Computed values

Compound; Symmetry; System; Theory; Calculated VBM–CBM gap [eV]
Nb2ZrSeTe5; P3m1, no. 156; -1.2% biaxial strain in the (0001) plane; MGGAC; 0.00
Cd2OSe; I-42d, no. 122; at 2 GPa; revM06; 2.33
Ca2AlNbO6; C2/m, no. 12; -; HSE; 4.89
Sr2UCu2S5; C2/m, no. 12; +3% shear strain between [001] and [010]; optPBE-vdW; 0.00
barium ozonide (BaO6); C2/c, no. 15; +1.2% shear strain between [001] and [010]; r²SCAN; 0.00
Al6MoO12; R-3, no. 148; -; GW (G0W0 from HSE06); 4.57
Pb2OSe; P4/nmm, no. 129; -; HSE; 1.55
chromium sulfide chloride (CrSCl); P3m1, no. 156; -; SCAN0; 4.13
Ti4RuRh; P4/mmm, no. 123; on the lattice of Zr4RuRh; MS-B86bl; 0.00
MoPt2; Immm, no. 71; -1% biaxial strain in the (010) plane; LDA; 0.00
Ru6Sn5P; Immm; -; HSEsol; 0.00
Ti4InSiC2; P-6m2; -; HSE; 0.00